1. a Si vacancy with added 3 H near the interface of HfO2/SiO2 on Si0.75Ge0.25(001) strained to Si, 3.1 Å into the Si0.75Ge0.25 from interface 1, the upper (001) face of Si0.75Ge0.25 against SiO2: HISS (remark: one site in one model; not checked against measurements) binding energy against dissociation into 3 free H atoms (positive = bound), with charge +1 conserved 9.89 eV, binding energy against dissociation into 3 free H atoms (positive = bound), with charge 0 conserved 9.93 eV, binding energy of 3 H atoms with respect to free atoms, positive for bound, Fermi level at the Si<sub>0.75</sub>Ge<sub>0.25</sub> valence-band edge 9.89 eV